DFT results

When ZrSnSe4 in I-4 is calculated with DFT (LDA), the mean electron effective mass is 0.68 electron masses.
When orthorhombic Mo$_3$WTe$_8$ in Imm2 (+1% uniaxial strain along [100], other dimensions held) is calculated with DFT-PBE (remark: doubtful: the k-points may have missed a band edge, or a crossing of bands), the mean electron effective mass is 0.51 electron masses.
When rhombohedral KO$_3$Br in R3m is calculated with PBEsol+D3 (remark: doubtful: it relaxed to a cell whose proportions differ from the given one's by over 8%), the mean electron effective mass is 0.55 electron masses.
We ran DFT-PBEsol on Pb2Hg3SeTe4 in Imm2 and found that its mean electron effective mass is 0.15 electron masses.